Simulation summary

[RPA@r2SCAN] Cr1 Ni2 (space group No. 194) (remark: doubtful: it includes the strain energy of another functional's geometry): formation energy per atom = 0.1 eV per atom
[r2SCAN+rVV10+SOC] Cd2 Pd6 Pt3 Tl1 (space group No. 12) (remark: doubtful: it includes the strain energy of another functional's geometry): formation energy per atom = -0.2 eV per atom
[PET-OMat-S (machine-learned potential)] Bi3 Cd3 In3 S2 Se1 (space group No. 8): formation energy per atom = -0.2 eV per atom
[PET-OMat-S (machine-learned potential)] Ag3Pd (space group I4/mmm): formation energy per atom = -0.1 eV per atom
[DFT-HSE06] F1 O4 Rb3 (space group No. 139): formation energy per atom = -1.0 eV per atom
[vdW-DF3-opt2] Hf1 Mo1 Zn1 Zr1 (space group No. 99): formation energy per atom = -0.2 eV per atom
[SCAN+rVV10] magnesium sulfide (space group No. 216): formation energy per atom = -1.7 eV per atom; vs experiment: MgS (rock salt, Fm-3m): formation enthalpy -346 kJ/mol
[DFT-PBEsol] ordered PdSi₀.₇₅Ge₀.₂₅ (space group No. 6): formation energy per atom = -0.6 eV per atom